{"compound": "bare (100) face of TiN vs. amorphous SiO2 with 4.1 OH per nm²", "system": "initial uptake of bis(cyclopentadienyl)dimethylhafnium with no inhibitor, gas-phase precursor at a pressure of 10 Pa", "method": "transition-state theory on rev-vdW-DF2//r²SCAN+rVV10 (no better than guessing on published processes)", "remark": "this method missed its lab check on sticking probabilities; first steps on ideal surfaces, not a film's selectivity; one patch of a glass that a learned potential made; the limits are for a further step that takes 1 s or no time; the slab has a lower form; this approach missed its lab check on selectivity", "lower bound on log₁₀(r_TiN(100)/r_SiO2) at 150 °C": -12.8, "lower bound on log₁₀(r_TiN(100)/r_SiO2) at 250 °C": -11.7, "lower bound on log₁₀(r_TiN(100)/r_SiO2) at 350 °C": -12.1, "upper bound on log10(r_TiN(100)/r_SiO2) at 150 °C": -8.6, "upper bound on log10(r_TiN(100)/r_SiO2) at 250 °C": -8.0, "upper bound on log10(r_TiN(100)/r_SiO2) at 350 °C": -7.2}